Computed values

orthorhombic ordered Ba0.5Sr0.5Hf0.5Ti0.5O3 in Pmmm, no. 47 | r2SCAN0 (remark: doubtful: it includes the strain energy of another functional's geometry) | mixing enthalpy with respect to Amm2 BaSrTi2O6 and Amm2 BaSrHf2O6 17.39 meV atom⁻¹